Calculated properties

Q: What does B3LYP-D4/C-PCM with 12 explicit outer waters give for [Fe(C₆H₁₂NO₄)(H₂O)₂]²⁺(aq) (octahedral, sextet, ligand bound by 2 alcohol OH, 1 amine N and 1 carboxyl O, protonated at coordinated alcohol O ×2; ligand, in any protonation state: bicinate)?
A: The mean bond length from Fe to the ligand's carboxyl O is 1.996 Å, the mean bond length from Fe to the ligand's alcohol OH is 2.053 Å, the mean bond length from Fe to the ligand's amine N is 2.222 Å, the mean bond length from Fe to water is 2.002 Å, the number of hydrogen bonds donated to the outer waters is 6 and the number of hydrogen bonds accepted from the outer waters is 1.